compound & space group & theory & lowest zone-centre optic mode frequency (negative when imaginary) [cm-1] \\
\hline
Mg$_{3}$Au$_{2}$Zn & Cmmm & PET-OMat-S (machine-learned potential) & 10.94 \\